| compound | space group | case | method | remark | result |
|---|---|---|---|---|---|
| NaEuCd2 | P4/mmm | - | PBE | - | ΔE_f -0.2 eV per atom |
| low-temperature orthorhombic La₂NiO₄ | - | - | PBE+U | - | calculated gap between occupied and unoccupied bands at the sampled k-points (may overestimate the band gap, reported as 0 below 0.1 eV) 2.85 eV |
| tetragonal NbO₄Sc | No. 115 | P = 12 GPa | PBE | - | mean atomic volume 10 A^3/atom |
| monoclinic ordered W₀.₅Mo₀.₅Si₂ | No. 3 | - | LDA | doubtful: it includes the strain energy of another functional's geometry | ΔE_f -0.5 eV per atom |